{"compound": "Ti5RhGa2", "space_group": "No. 139", "method": "r²SCAN", "elastic constant C11 [GPa]": 213, "elastic constant C12 [GPa]": 99.1, "elastic constant C13 [GPa]": 114, "elastic constant C33 [GPa]": 167, "elastic constant C44 [GPa]": 76.0, "elastic constant C66 [GPa]": 47.2}
{"compound": "MgNiSiO4", "space_group": "No. 62", "method": "r²SCAN+U", "elastic constant C44 [GPa]": 90.0, "elastic constant C55 [GPa]": 82.0, "elastic constant C66 [GPa]": 76.2}